Simulation summary

Compound	Space group	Theory	Remark	Result
Fe-Pd-Cu compound Fe₂Pd₆Cu	Fmmm	DFT (r2SCAN)	-	shear modulus 55.9 GPa; Young's modulus E 152 GPa; transverse contraction ratio 0.36; ρ 10.6 g/cm³; modulus of hydrostatic compression 176 GPa; universal elastic anisotropy index 1.5
Mn3CrS6	R-3	DFT (r2SCAN)	-	volume per atom 18.2 Å^3/atom
yttrium rhodium boride (YRh₁₂B₆)	R3̄m	DFT (r2SCAN)	-	first-neighbor distance r(Rh–B) 2.19 Å; first-neighbor distance r(Y–Rh) 3.26 Å
Ca2Fe(PO4)2·4H2O	P-1	hybrid DFT (HSE06)	-	computed E_g (direct) 4.46 eV
BiNiAtO₆	P3̄1c	r2SCAN+U	-	mean Bader atomic volume of bismuth 17.8 Å3; mean Bader atomic volume of nickel 8.7 Å3; mean Bader atomic volume of astatine 11.6 Å3; mean Bader atomic volume of oxygen 14.0 Å3
barium chromium fluoride (Ba₂CrF₆)	Cmce	hybrid DFT (HSE06)	-	computed band gap 4.10 eV
La-Sn compound La₃Sn₄	Cmcm	DFT (r2SCAN)	metallic, and in good metals electrons carry most of the heat	K/G 1.71; longitudinal sound velocity v_L 3.87 km/s; shear sound velocity 2.22 km/s; mean sound velocity v_m 2.46 km/s; Debye temperature 232 K; κ_L,min 0.46 W m-1 K-1
Ho2Sb5	P21/m	r2SCAN+rVV10	-	total DOS at the Fermi energy calculated with SOC 0.25 per eV per atom